Relaxed structures from a DFT study of the aqueous cleavage of the Ti-N bond of Ti(OH)3-NHTi(OH)3 (a cluster model of the oxidised surface of a nitride of Ti) by H2SO4; 3 further explicit waters, its parts already together

They can include metastable forms and fragments. Learned potentials proposed many of the starting structures.

An intermediate (15 H, 1 N, 13 O, 1 S and 2 Ti atoms, singlet), relaxed in B3LYP-D4 in a continuum of water:
32
pbc="F F F"
O 1.599 -0.368 3.843
Ti 1.055 0.133 2.185
O 2.485 1.06 1.625
O -0.27 1.444 2.117
N 1.342 -1.276 0.675
Ti 0.149 -1.152 -1.066
O -0.987 -0.628 -2.794
O -1.402 -1.172 -0.142
O 0.449 -2.844 -1.606
O 2.841 1.482 -1.046
S 1.677 1.023 -1.804
O 0.461 0.922 -0.89
O 1.814 -0.453 -2.163
O 1.403 1.832 -2.974
O -2.534 1.43 -2.252
O -2.468 1.172 0.521
O -0.713 -1.17 2.51
H 0.988 -0.565 4.573
H 2.71 1.295 0.691
H 0.037 2.345 1.92
H 2.325 -1.275 0.389
H -1.578 0.178 -2.66
H -1.929 -0.346 0.06
H 1.207 -3.217 -2.084
H -0.524 -2.026 2.926
H 1.169 -2.211 1.059
H -2.139 2.265 -2.545
H -2.512 1.465 -1.269
H -1.718 1.336 1.15
H -3.279 1.207 1.049
H -1.134 -1.374 1.642
H -0.522 -0.511 -3.637

An intermediate (15 H, 1 N, 13 O, 1 S and 2 Ti atoms, singlet), relaxed in B3LYP-D4 in a continuum of water:
32
pbc="F F F"
O 1.09 0.753 4.005
Ti 1.432 -0.279 2.097
O -0.77 0.917 1.935
O 0.265 -1.742 2.447
N 1.483 -0.812 0.024
Ti -0.175 -1.146 -1.209
O -1.89 -1.198 -2.463
O -3.297 0.923 -3.123
O 0.609 -2.349 -2.327
O 0.787 2.473 -0.938
S -0.091 1.605 -1.717
O -0.935 0.738 -0.765
O 0.668 0.515 -2.422
O -0.955 2.353 -2.618
O 1.918 1.707 1.394
O -0.892 -2.11 0.108
O 2.922 -0.78 2.573
H 0.183 1.035 4.208
H -1.456 0.338 2.298
H 0.637 -2.559 2.813
H 2.157 -0.217 -0.466
H -2.484 -0.418 -2.689
H -0.952 0.948 0.97
H 0.975 -2.11 -3.194
H -3.983 1.157 -2.479
H 1.932 -1.734 0.054
H 2.868 1.885 1.311
H 1.503 2.017 0.548
H -0.56 -2.054 1.058
H -2.582 1.584 -2.99
H 1.434 0.323 4.805
H -1.841 -1.763 -3.25

An intermediate (15 H, 1 N, 13 O, 1 S and 2 Ti atoms, singlet), relaxed in B3LYP-D4 in a continuum of water:
32
pbc="F F F"
O 1.676 0.813 3.331
Ti 0.715 0.852 1.797
O 1.636 1.972 0.774
O -0.922 1.009 0.452
N 1.514 -0.781 0.799
Ti 0.468 -1.813 -0.76
O -1.01 -2.171 -2.272
O 1.392 -3.153 -0.984
O -0.903 -2.193 0.524
O 2.036 1.85 -1.862
S 1.007 1.014 -2.511
O -0.348 1.467 -2.073
O 1.187 -0.411 -2.003
O 1.124 1.009 -3.962
O -2.563 -0.065 -2.555
O -0.596 2.261 2.813
O -0.624 -0.641 2.549
H 1.392 0.443 4.183
H 1.82 2.01 -0.207
H -0.731 1.223 -0.507
H 2.428 -0.512 0.426
H -1.665 -1.42 -2.414
H -1.2 2.784 2.261
H -1.156 -3.115 0.683
H -0.324 -1.105 3.346
H 1.702 -1.498 1.507
H -1.823 0.585 -2.493
H -2.938 0.051 -3.442
H -0.183 2.877 3.44
H -1.659 0.378 0.466
H -0.812 -1.349 1.842
H -0.641 -2.37 -3.147

The products' complex (15 H, 1 N, 13 O, 1 S and 2 Ti atoms, singlet), relaxed in B3LYP-D4 in a continuum of water:
32
pbc="F F F"
O -0.68 2.663 0.453
Ti -0.746 1.647 2.017
O -1.244 2.519 3.312
O -0.508 -0.424 2.339
N -2.703 0.868 1.453
Ti -0.49 -0.73 -1.476
O -1.268 0.891 -1.507
O -1.454 -1.584 -2.766
O 0.757 -2.611 -1.462
O 3.055 0.612 0.816
S 2.577 -0.208 -0.31
O 2.876 -1.637 -0.104
O 1.061 -0.053 -0.361
O 3.114 0.274 -1.597
O -1.286 -1.445 0.094
O 0.911 -0.197 -3.084
O 1.301 1.745 2.393
H -0.964 3.588 0.398
H -1.051 1.628 -0.875
H -0.76 -0.948 1.505
H -3.305 1.607 1.081
H -1.571 -2.372 0.082
H -1.224 -2.389 -3.254
H 1.004 -2.943 -2.34
H 1.97 1.289 1.799
H 1.024 -0.861 -3.782
H 0.375 -0.722 2.61
H 1.606 -2.479 -0.972
H -2.613 0.145 0.731
H 1.818 0.018 -2.746
H 1.616 1.665 3.307
H -3.199 0.446 2.243

The reactants' complex (15 H, 1 N, 13 O, 1 S and 2 Ti atoms, singlet), relaxed in B3LYP-D4 in a continuum of water:
32
pbc="F F F"
O -1.67 1.791 -1.532
Ti -0.532 2.004 0.218
O -0.43 3.613 0.51
O -1.912 1.426 1.413
N 0.909 1.009 1.437
Ti 0.784 -1.057 1.365
O 1.773 -1.523 2.805
O 0.027 -3.084 1.289
O 1.857 -1.205 -0.027
O 1.499 -0.297 -2.491
S 0.29 -0.744 -3.282
O 0.71 -1.334 -4.552
O -0.446 -1.741 -2.447
O -0.578 0.446 -3.505
O 1.129 1.935 -1.164
O -0.803 -0.769 -0.089
O -0.949 -0.684 2.581
H -2.04 2.602 -1.917
H -1.259 1.266 -2.293
H -2.34 2.095 1.968
H 1.848 1.302 1.154
H 2.661 -1.914 2.779
H -0.105 -3.53 2.142
H 1.773 -0.934 -0.989
H 0.788 1.32 2.405
H -0.777 -3.247 0.768
H 1.286 1.102 -1.701
H 1.122 2.668 -1.799
H -0.686 -1.181 -1.009
H -1.729 -0.906 0.162
H -1.441 0.145 2.272
H -0.765 -0.573 3.528
